Relaxed structures from a DFT study of these cases:
- a Si vacancy with added H near the interface of Si3N4 on Si(001)
- a Si vacancy near the interface of Si3N4 on Si(001)

They can include metastable forms and reference structures, such as a clean host or a free molecule. Learned potentials proposed many of the starting structures, and made any amorphous part.

A periodic cell (H19N72Si162, charge -3), relaxed in r2SCAN:
253
Lattice="11.5491 0 0 0 11.5491 0 0.5542 0.4135 28.1478" pbc="T T T"
N 6.853 3.523 0.015
Si 6.568 8.936 0.032
N 11.399 5.004 0.055
N 6.562 10.625 0.108
H 0.126 5.959 0.252
N 4.038 3.92 0.446
N 4.165 0.216 0.555
Si 9.716 0.449 0.786
Si 9.929 4.545 0.969
Si 9.723 8.458 0.963
Si 2.476 3.454 1.129
Si 5.638 3.796 1.21
Si 2.553 11.517 1.226
Si 2.83 7.729 1.332
Si 5.653 11.41 1.402
Si 5.222 7.83 1.544
Si 9.973 2.368 2.213
Si 2.141 5.669 2.349
Si 9.782 6.385 2.367
Si 5.896 5.806 2.512
Si 9.642 10.202 2.473
Si 5.995 1.92 2.576
Si 2.177 9.643 2.577
Si 2.272 1.81 2.694
Si 5.731 9.679 2.924
Si 8.04 2.178 3.727
Si 0.198 6.066 3.704
Si 0.21 2.162 3.784
Si 7.887 6.058 3.777
Si 0.113 9.894 3.766
Si 3.98 5.788 3.901
Si 7.839 9.858 3.953
Si 4.148 1.954 4.052
Si 3.858 9.744 4.222
Si 0.201 4.123 5.121
Si 7.945 4.094 5.14
Si 0.182 0.239 5.194
Si 7.91 0.284 5.23
Si 0.187 7.94 5.153
Si 4.065 3.948 5.327
Si 3.968 7.718 5.347
Si 7.87 7.901 5.258
Si 4.018 0.141 5.489
Si 9.852 4.082 6.539
Si 9.834 0.205 6.602
Si 2.077 4.053 6.591
Si 6.04 4.062 6.601
Si 2.035 7.867 6.64
Si 5.953 7.862 6.637
Si 9.833 7.885 6.569
Si 2.029 0.22 6.694
Si 6.023 0.214 6.686
Si 9.842 2.167 7.928
Si 2.063 2.167 8.004
Si 5.999 2.162 8.005
Si 2.072 5.957 7.994
Si 5.998 5.964 8.018
Si 9.843 5.981 7.959
Si 2.085 9.799 7.994
Si 5.989 9.801 7.994
Si 9.836 9.807 7.956
Si 4.027 2.17 9.324
Si 7.946 2.168 9.333
Si 4.019 5.992 9.339
Si 4.032 9.817 9.334
Si 7.916 9.808 9.343
Si 11.712 2.169 9.377
Si 7.942 5.998 9.364
Si 11.731 5.971 9.385
Si 0.187 9.792 9.379
Si 4.028 0.216 10.652
Si 7.937 0.224 10.661
Si 11.747 0.211 10.684
Si 4.015 4.085 10.714
Si 7.935 4.076 10.733
Si 4.019 7.904 10.743
Si 11.744 4.081 10.773
Si 7.927 7.921 10.759
Si 11.753 7.878 10.788
Si 2.122 0.241 12.044
Si 5.979 0.261 11.954
Si 5.962 4.108 12.029
Si 2.127 4.089 12.143
Si 9.839 4.066 12.14
Si 5.966 7.905 12.079
Si 9.846 11.719 12.054
Si 2.123 7.92 12.19
Si 9.838 7.924 12.167
Si 5.905 2.175 13.329
Si 5.995 9.909 13.313
Si 9.911 2.072 13.406
Si 2.178 2.133 13.459
Si 5.927 5.971 13.474
Si 9.779 5.99 13.528
Si 2.097 9.931 13.477
Si 9.924 9.874 13.536
Si 2.151 5.974 13.599
Si 7.877 2.038 14.545
Si 7.891 9.783 14.705
Si 4.103 10.138 14.664
Si 11.829 2.014 14.84
Si 4.085 2.153 14.855
Si 7.809 5.895 14.888
Si 11.702 6.03 14.893
Si 4.106 6.001 15.026
Si 11.822 10.001 15.043
Si 4.132 8.232 15.942
Si 11.641 3.969 16.047
Si 7.773 11.752 15.957
Si 7.846 3.795 16.054
Si 7.761 7.892 16.149
Si 11.854 7.965 16.247
Si 3.793 0.31 16.27
Si 4.082 3.97 16.444
Si 11.704 0.422 16.656
H 9.585 9.764 17.179
Si 9.753 3.195 17.268
Si 9.746 8.27 17.292
Si 5.891 11.72 17.341
Si 9.514 0.732 17.397
Si 1.921 3.962 17.405
Si 2.375 8.569 17.39
Si 5.881 8.542 17.458
Si 6.155 3.248 17.624
H 1.85 0.89 18.167
N 2.085 9.999 18.177
N 6.039 10.151 18.157
N 0.832 0.978 18.269
N 6.229 1.575 18.429
N 2.769 7.296 18.547
N 5.657 7.377 18.744
N 9.775 4.048 18.846
H 6.402 6.69 18.811
H 6.816 10.132 18.83
H 11.574 7.167 18.94
N 6.646 4.336 18.957
N 1.338 4.577 18.956
Si 4.186 6.803 19.396
N 4.029 5.07 19.463
N 11.068 9.873 19.466
Si 9.799 11.082 19.469
Si 1.361 7.33 19.55
Si 9.82 8.642 19.597
Si 1.258 10.102 19.622
Si 8.221 4.06 19.665
Si 11.323 4.2 19.69
Si 0.478 1.15 20.006
N 8.648 9.935 20.089
Si 6.402 1.669 20.177
Si 5.375 4.278 20.197
Si 2.47 4.918 20.273
N 10.438 0.682 20.519
N 11.943 2.786 20.512
N 7.814 2.599 20.603
N 1.601 8.735 20.567
H 9.832 1.464 20.742
N 5.107 2.684 20.708
N 1.563 11.507 20.726
H 3.985 10.199 20.826
N 1.741 6.338 20.857
N 9.312 7.69 20.999
H 6.093 8.617 21.038
N 8.397 5.015 21.101
N 10.974 4.989 21.234
N 4.162 7.157 21.183
N 5.991 0.523 21.475
Si 2.581 7.742 21.514
H 6.515 5.77 21.617
Si 8.316 9.123 21.585
N 5.782 5.074 21.684
Si 9.629 6.087 21.674
N 3.078 4.349 21.808
N 6.586 9.146 21.76
N 3.967 10.366 21.836
Si 11.247 3.396 21.954
Si 8.287 3.553 21.986
Si 4.882 1.749 22.132
Si 2.609 11.441 22.144
Si 4.278 5.694 22.196
N 3.172 1.53 22.342
Si 5.681 10.533 22.257
N 9.774 2.751 22.377
H 11.597 8.66 22.37
Si 2.51 3.061 22.8
H 11.002 11.517 22.771
N 11.322 7.953 23.045
N 0.818 2.975 23.147
N 2.435 8.056 23.116
N 8.947 9.486 23.218
N 9.32 6.362 23.419
N 7.985 3.765 23.708
N 8.219 0.906 23.838
N 5.439 2.001 23.794
Si 9.828 8.047 23.808
N 2.087 10.814 23.767
N 10.882 11.483 23.786
Si 9.104 2.376 23.891
N 4.217 5.919 23.907
Si 1.12 7.412 23.914
N 6.04 10.796 23.976
N 1.362 5.766 24.07
Si 9.222 11.036 24.149
H 4.428 7.905 24.236
Si 2.668 9.238 24.297
Si 6.584 0.85 24.417
N 3.07 3.492 24.351
H 0.585 5.249 24.463
Si 8.402 5.284 24.466
Si 2.824 5.17 24.718
N 4.299 8.802 24.694
Si 0.796 11.508 24.739
Si 11.99 2.713 24.787
N 7.051 6.263 24.869
Si 4.462 2.764 25.039
Si 5.499 5.607 24.996
N 10.285 2.474 25.052
N 1.413 8.409 25.319
Si 5.561 9.748 25.267
N 1.294 1.458 25.5
N 10.105 8.368 25.539
N 5.236 4.105 25.767
N 8.811 10.808 25.835
N 11.956 4.051 25.859
N 9.12 4.842 26.004
N 11.895 10.694 26.127
N 6.582 0.982 26.165
Si 10.321 3.685 26.23
Si 11.669 9.015 26.245
N 3.927 1.701 26.289
N 6.988 8.812 26.263
Si 8.826 9.197 26.336
Si 6.776 7.048 26.422
N 2.817 5.31 26.461
N 4.763 10.556 26.513
N 5.202 6.486 26.55
Si 2.306 1.692 26.91
Si 5.044 0.613 26.984
Si 4.443 5.034 27.048
H 4.047 10.015 26.98
Si 8.01 11.916 27.01
Si 1.417 4.546 27.126
H 10.303 3.239 27.62
Si 8.592 5.06 27.669
N 7.805 6.564 27.663
Si 12.002 11.061 27.806
N 9.044 1.311 27.872
N 2.061 3.159 27.909
H 2.996 8.327 28.05
N 8.849 8.985 28.049
N 11.606 9.233 28.013
N 2.045 11.866 27.975
H 7.739 2.966 28.109
H 8.389 7.296 28.057

A periodic cell (H19N72Si162, charge -2, net moment 1 μB), relaxed in r2SCAN:
253
Lattice="11.5491 0 0 0 11.5491 0 0.5542 0.4135 28.1478" pbc="T T T"
N 6.871 3.535 0.028
Si 6.574 8.947 0.028
N 11.408 5.033 0.097
N 6.571 10.634 0.121
H 0.121 5.993 0.288
N 4.045 3.941 0.46
N 4.166 0.217 0.569
Si 9.726 0.459 0.789
Si 9.924 4.566 0.978
Si 9.735 8.473 0.95
Si 2.487 3.465 1.143
Si 5.647 3.801 1.212
Si 2.555 11.519 1.233
Si 2.824 7.723 1.329
Si 5.655 11.41 1.409
Si 5.222 7.834 1.541
Si 9.968 2.37 2.218
Si 2.131 5.664 2.352
Si 9.776 6.396 2.378
Si 5.888 5.809 2.514
Si 9.643 10.201 2.475
Si 5.993 1.917 2.578
Si 2.17 9.638 2.575
Si 2.27 1.808 2.703
Si 5.722 9.675 2.929
Si 8.036 2.162 3.733
Si 0.187 6.054 3.711
Si 0.201 2.149 3.795
Si 7.878 6.05 3.779
Si 0.105 9.879 3.771
Si 3.97 5.771 3.899
Si 7.833 9.843 3.951
Si 4.144 1.93 4.061
Si 3.845 9.731 4.223
Si 0.178 4.108 5.129
Si 7.928 4.079 5.132
Si 0.165 0.219 5.2
Si 7.894 0.263 5.231
Si 0.169 7.924 5.154
Si 4.043 3.926 5.316
Si 3.948 7.7 5.332
Si 7.853 7.884 5.253
Si 4.002 0.118 5.498
Si 9.822 4.061 6.545
Si 9.808 0.171 6.61
Si 2.058 4.029 6.587
Si 6.016 4.029 6.58
Si 2.019 7.842 6.632
Si 5.928 7.835 6.615
Si 9.81 7.855 6.568
Si 2.01 0.195 6.699
Si 6.009 0.178 6.691
Si 9.808 2.138 7.932
Si 2.034 2.143 8.004
Si 5.972 2.136 7.993
Si 2.044 5.931 7.99
Si 5.957 5.93 7.984
Si 9.806 5.957 7.971
Si 2.061 9.763 7.996
Si 5.963 9.753 7.991
Si 9.8 9.761 7.97
Si 4.004 2.141 9.315
Si 7.905 2.132 9.331
Si 3.998 5.955 9.321
Si 7.871 5.962 9.346
Si 4.012 9.772 9.331
Si 11.68 2.135 9.37
Si 11.704 5.925 9.383
Si 7.875 9.737 9.358
Si 11.708 9.736 9.376
Si 4.01 0.176 10.63
Si 7.879 0.169 10.634
Si 11.711 0.161 10.655
Si 3.995 4.055 10.702
Si 7.883 4.055 10.713
Si 3.995 7.851 10.737
Si 11.721 4.035 10.775
Si 7.824 7.84 10.786
Si 11.714 7.82 10.794
Si 2.093 0.195 11.993
Si 5.944 0.22 11.964
Si 5.93 4.063 12.037
Si 9.791 11.664 11.998
Si 2.119 4.022 12.137
Si 9.785 4.043 12.106
Si 9.759 7.796 12.134
Si 2.111 7.835 12.181
Si 5.868 7.864 12.181
Si 9.811 2.039 13.317
Si 5.85 2.131 13.332
Si 2.22 2.054 13.429
Si 9.765 9.765 13.406
Si 2.073 9.869 13.402
Si 5.876 9.919 13.402
Si 5.87 5.878 13.549
Si 2.156 5.891 13.609
Si 9.777 5.907 13.58
Si 7.826 1.991 14.546
Si 11.759 2.025 14.622
Si 7.818 9.756 14.727
Si 11.69 9.813 14.76
Si 3.956 10.148 14.781
Si 4.093 1.835 14.874
Si 7.794 5.817 14.92
Si 11.742 5.921 14.942
Si 4.052 5.766 15.111
Si 4.2 8.087 15.848
Si 7.663 11.721 15.996
Si 11.5 11.765 16.046
Si 7.835 3.716 16.095
Si 11.695 3.832 16.078
Si 7.792 7.837 16.148
Si 11.865 7.952 16.209
Si 3.952 3.602 16.528
H 2.593 0.777 16.644
Si 3.456 11.173 16.946
H 9.626 9.781 17.076
Si 9.574 0.716 17.3
Si 9.783 3.167 17.276
Si 9.78 8.299 17.277
Si 2.469 8.484 17.284
Si 5.919 8.447 17.455
Si 5.801 11.616 17.495
Si 6.121 3.154 17.644
Si 1.718 3.304 17.745
N 2.461 10.1 18.032
N 6.121 10.027 18.227
N 1.333 1.812 18.427
N 6.238 1.493 18.499
N 2.787 7.286 18.493
H 6.342 6.487 18.668
N 5.679 7.258 18.703
H 6.971 10.01 18.802
N 9.799 3.999 18.878
N 6.629 4.293 18.945
N 1.296 4.62 18.938
H 11.578 7.246 18.922
N 11.289 9.949 19.265
Si 4.194 6.761 19.377
Si 10.048 11.193 19.373
N 4.001 5.046 19.467
Si 1.388 7.337 19.498
Si 1.462 10.213 19.533
Si 9.979 8.737 19.567
Si 8.22 4.06 19.659
Si 11.336 4.249 19.76
Si 0.796 1.429 19.964
N 8.913 10.081 20.104
Si 6.421 1.68 20.232
Si 5.36 4.274 20.198
N 10.731 0.832 20.339
Si 2.425 4.914 20.27
N 1.753 8.798 20.41
H 10.088 1.578 20.582
N 7.825 2.623 20.628
N 1.747 11.578 20.627
N 5.108 2.691 20.731
N 0.517 2.959 20.701
N 1.743 6.389 20.832
H 6.222 8.726 20.94
H 4.052 10.189 20.861
N 9.387 7.777 20.95
N 8.388 5.064 21.072
N 4.183 7.168 21.154
N 10.953 5.087 21.279
N 6.02 0.568 21.535
Si 2.618 7.784 21.462
Si 8.438 9.232 21.543
H 6.499 5.791 21.589
N 5.778 5.085 21.678
Si 9.609 6.162 21.65
N 6.703 9.251 21.671
N 3.06 4.397 21.827
N 4.031 10.383 21.865
Si 8.3 3.609 21.986
Si 11.255 3.516 22.057
Si 2.675 11.479 22.127
Si 4.892 1.788 22.171
Si 4.275 5.71 22.192
Si 5.745 10.566 22.268
N 3.18 1.574 22.38
N 9.786 2.802 22.39
H 11.604 8.771 22.447
Si 2.501 3.108 22.828
H 11.022 11.63 22.779
N 11.328 7.993 23.034
N 2.426 8.113 23.06
N 0.82 3.057 23.24
N 8.996 9.554 23.211
N 9.291 6.437 23.398
N 7.991 3.825 23.709
N 2.104 10.857 23.744
N 5.451 2.028 23.83
Si 9.836 8.096 23.803
N 10.905 11.555 23.793
N 8.235 0.953 23.859
Si 9.106 2.432 23.901
N 4.219 5.961 23.909
Si 1.136 7.446 23.887
N 6.082 10.809 23.992
N 1.368 5.806 24.089
H 4.435 7.927 24.225
Si 9.249 11.09 24.159
Si 2.683 9.276 24.262
Si 6.601 0.875 24.435
N 3.093 3.532 24.371
H 0.593 5.303 24.508
Si 8.397 5.347 24.46
Si 2.832 5.206 24.733
N 4.309 8.831 24.672
Si 0.824 11.551 24.735
Si 11.982 2.748 24.848
N 7.044 6.312 24.881
Si 5.495 5.649 25.004
N 10.273 2.52 25.081
Si 4.474 2.801 25.064
N 1.433 8.448 25.289
Si 5.566 9.77 25.269
N 1.303 1.492 25.532
N 10.117 8.399 25.536
N 5.247 4.147 25.787
N 8.832 10.838 25.845
N 11.947 4.09 25.911
N 9.12 4.911 26.004
N 11.918 10.719 26.115
N 6.589 0.998 26.185
Si 10.304 3.741 26.245
Si 11.69 9.041 26.225
N 3.938 1.737 26.319
N 6.996 8.842 26.278
Si 8.841 9.225 26.338
Si 6.772 7.079 26.436
N 2.819 5.339 26.482
N 4.761 10.578 26.511
N 5.195 6.527 26.565
Si 2.317 1.722 26.933
Si 5.047 0.632 26.993
H 4.023 10.047 26.954
Si 8.016 11.933 27.022
Si 4.448 5.068 27.062
Si 1.423 4.581 27.158
H 10.239 3.275 27.629
Si 8.589 5.093 27.674
N 7.786 6.587 27.691
Si 12.011 11.08 27.795
N 9.041 1.326 27.899
N 2.064 3.185 27.938
H 2.992 8.315 28.047
N 8.858 8.999 28.05
N 11.617 9.254 28
N 2.049 11.885 27.987
H 7.766 2.981 28.122
H 8.389 7.316 28.064

A periodic cell (H19N72Si162, charge -2, net moment 1 μB), relaxed in r2SCAN:
253
Lattice="11.5491 0 0 0 11.5491 0 0.5542 0.4135 28.1478" pbc="T T T"
N 6.86 3.519 0.024
Si 6.566 8.934 0.022
N 11.404 5.003 0.064
N 6.566 10.624 0.111
H 0.108 5.971 0.228
N 4.038 3.922 0.45
N 4.166 0.219 0.56
Si 9.718 0.448 0.781
Si 9.93 4.544 0.965
Si 9.722 8.459 0.957
Si 2.478 3.45 1.125
Si 5.639 3.795 1.208
Si 2.556 11.516 1.224
Si 2.829 7.726 1.333
Si 5.657 11.409 1.399
Si 5.225 7.833 1.545
Si 9.972 2.364 2.212
Si 2.138 5.665 2.348
Si 9.781 6.381 2.366
Si 5.894 5.807 2.511
Si 9.641 10.199 2.474
Si 5.998 1.918 2.576
Si 2.182 9.643 2.579
Si 2.276 1.808 2.698
Si 5.731 9.681 2.926
Si 8.041 2.176 3.731
Si 0.197 6.067 3.704
Si 0.212 2.162 3.785
Si 7.886 6.059 3.777
Si 0.113 9.895 3.765
Si 3.98 5.784 3.901
Si 7.839 9.859 3.957
Si 4.153 1.949 4.059
Si 3.86 9.747 4.226
Si 0.2 4.123 5.119
Si 7.944 4.095 5.137
Si 0.185 7.942 5.148
Si 0.182 0.24 5.191
Si 7.909 0.284 5.232
Si 4.067 3.946 5.324
Si 3.971 7.717 5.341
Si 7.869 7.899 5.255
Si 4.02 0.14 5.497
Si 9.851 4.084 6.536
Si 9.833 0.206 6.602
Si 2.078 4.056 6.585
Si 6.041 4.06 6.6
Si 2.037 7.871 6.632
Si 5.954 7.861 6.635
Si 9.832 7.887 6.567
Si 2.027 0.226 6.694
Si 6.026 0.212 6.694
Si 9.841 2.171 7.931
Si 2.057 2.173 8.004
Si 6 2.164 8.008
Si 2.072 5.961 7.989
Si 6 5.964 8.019
Si 9.846 5.981 7.958
Si 2.085 9.8 7.991
Si 5.994 9.795 8
Si 9.838 9.806 7.961
Si 4.024 2.177 9.321
Si 7.945 2.169 9.336
Si 4.019 5.997 9.334
Si 4.033 9.821 9.33
Si 11.71 2.173 9.377
Si 0.185 5.972 9.384
Si 7.947 5.995 9.365
Si 0.191 9.791 9.379
Si 7.923 9.803 9.351
Si 4.028 0.22 10.645
Si 7.941 0.224 10.659
Si 11.748 0.211 10.679
Si 4.013 4.091 10.709
Si 7.938 4.077 10.736
Si 4.021 7.909 10.738
Si 11.743 4.083 10.775
Si 7.936 7.911 10.763
Si 11.756 7.876 10.787
Si 2.122 0.243 12.037
Si 5.98 0.263 11.95
Si 5.96 4.113 12.027
Si 2.128 4.09 12.143
Si 9.842 4.064 12.149
Si 5.967 7.911 12.078
Si 9.85 11.715 12.053
Si 2.127 7.925 12.191
Si 9.847 7.914 12.177
Si 5.907 2.178 13.324
Si 5.997 9.915 13.313
Si 9.912 2.065 13.411
Si 2.181 2.133 13.453
Si 5.933 5.98 13.474
Si 9.79 5.981 13.546
Si 2.097 9.937 13.476
Si 9.926 9.872 13.537
Si 2.158 5.977 13.595
Si 7.876 2.038 14.543
Si 7.892 9.786 14.705
Si 4.102 10.148 14.658
Si 11.833 2.003 14.835
Si 4.088 2.16 14.85
Si 7.812 5.897 14.891
Si 11.72 6.015 14.902
Si 4.117 6.014 15.011
Si 11.821 9.997 15.043
Si 4.134 8.242 15.933
Si 7.768 11.753 15.958
Si 7.853 3.791 16.054
Si 11.679 3.952 16.061
Si 7.762 7.895 16.15
Si 11.858 7.961 16.244
Si 3.784 0.32 16.263
Si 4.081 3.985 16.435
Si 11.701 0.408 16.654
H 9.599 9.758 17.156
Si 9.765 3.205 17.269
Si 9.751 8.265 17.291
Si 5.881 11.728 17.339
Si 9.514 0.735 17.394
Si 2.378 8.568 17.389
Si 1.941 3.808 17.478
Si 5.878 8.547 17.456
Si 6.155 3.259 17.625
H 1.838 0.863 18.173
N 2.079 10.001 18.167
N 6.033 10.157 18.151
N 0.82 0.958 18.269
N 6.225 1.583 18.424
N 2.769 7.295 18.539
N 5.652 7.378 18.734
N 9.776 4.054 18.846
H 6.403 6.698 18.811
H 6.805 10.139 18.828
H 11.572 7.17 18.939
N 6.648 4.343 18.957
N 1.333 4.588 18.96
Si 4.185 6.802 19.393
N 4.028 5.071 19.464
Si 1.361 7.327 19.546
N 11.064 9.871 19.46
Si 9.795 11.08 19.471
Si 9.818 8.641 19.597
Si 1.256 10.103 19.616
Si 8.222 4.064 19.666
Si 11.325 4.204 19.694
Si 0.47 1.146 20.009
N 8.643 9.932 20.084
Si 6.4 1.673 20.176
Si 5.375 4.282 20.199
Si 2.467 4.92 20.274
N 10.431 0.676 20.524
N 11.935 2.782 20.511
N 7.814 2.601 20.599
N 1.603 8.737 20.557
N 5.107 2.687 20.708
N 1.561 11.507 20.723
H 9.827 1.458 20.754
H 3.982 10.196 20.828
N 1.741 6.342 20.858
N 9.311 7.691 20.998
H 6.085 8.61 21.049
N 8.398 5.016 21.102
N 10.974 4.989 21.239
N 4.163 7.16 21.18
N 5.99 0.525 21.473
Si 2.582 7.747 21.51
H 6.514 5.773 21.619
Si 8.313 9.123 21.584
N 5.782 5.077 21.686
Si 9.63 6.087 21.676
N 3.077 4.353 21.81
N 6.584 9.146 21.761
N 3.965 10.367 21.837
Si 11.244 3.393 21.955
Si 8.285 3.554 21.986
Si 4.881 1.751 22.13
Si 2.607 11.443 22.141
Si 4.277 5.697 22.196
N 3.171 1.532 22.34
Si 5.679 10.535 22.255
N 9.77 2.748 22.378
H 11.595 8.659 22.365
Si 2.509 3.063 22.8
H 11.001 11.517 22.772
N 11.321 7.955 23.043
N 0.817 2.974 23.148
N 2.434 8.059 23.113
N 8.945 9.487 23.219
N 9.318 6.365 23.42
N 7.984 3.767 23.71
N 8.218 0.907 23.842
N 5.437 2.003 23.795
Si 9.828 8.049 23.805
N 2.085 10.817 23.767
N 10.88 11.485 23.788
Si 9.101 2.377 23.892
N 4.215 5.922 23.909
Si 1.12 7.413 23.909
N 6.037 10.798 23.977
N 1.361 5.768 24.07
Si 9.221 11.037 24.148
H 4.424 7.906 24.242
Si 2.666 9.24 24.294
Si 6.582 0.852 24.417
N 3.067 3.492 24.353
H 0.581 5.249 24.452
Si 8.4 5.286 24.465
Si 2.822 5.171 24.717
N 4.295 8.804 24.699
Si 0.795 11.509 24.737
Si 11.989 2.713 24.787
N 7.051 6.265 24.874
Si 4.46 2.766 25.039
Si 5.497 5.609 24.996
N 10.283 2.475 25.053
N 1.412 8.41 25.317
Si 5.556 9.752 25.266
N 1.291 1.459 25.505
N 10.105 8.368 25.54
N 5.235 4.106 25.77
N 8.813 10.809 25.838
N 11.956 4.051 25.862
N 9.12 4.845 26.006
N 11.896 10.694 26.127
N 6.581 0.983 26.167
Si 10.321 3.687 26.228
Si 11.669 9.014 26.241
N 3.926 1.705 26.294
N 6.989 8.813 26.272
Si 8.828 9.197 26.335
Si 6.775 7.046 26.425
N 2.816 5.309 26.463
N 4.766 10.556 26.521
N 5.2 6.488 26.555
Si 2.304 1.693 26.91
Si 5.043 0.616 26.983
Si 4.443 5.034 27.047
H 4.034 10.022 26.97
Si 8.009 11.916 27.008
Si 1.417 4.547 27.125
H 10.3 3.242 27.621
Si 8.591 5.06 27.667
N 7.8 6.561 27.673
Si 12.003 11.059 27.802
N 9.039 1.312 27.88
N 2.058 3.159 27.918
N 11.608 9.233 28.014
N 2.044 11.866 27.981
H 7.746 2.962 28.116
H 8.391 7.294 28.055
H 2.998 8.323 28.051
N 8.849 8.982 28.05
